Computed values

Compound & Case & Theory & Closest bonding distance of adsorbate C to surface Zr [Å] & Largest Δd(C-H) on adsorption [Å] \\
\hline
CH4 adsorbate on a hydroxylated monoclinic ZrO2(-111) surface with a bridging OH coverage of 4.5 per nm² & non-dissociative adsorption, θ = 0.75 nm⁻² & r2SCAN+rVV10 & 3.19 & 0.006 \\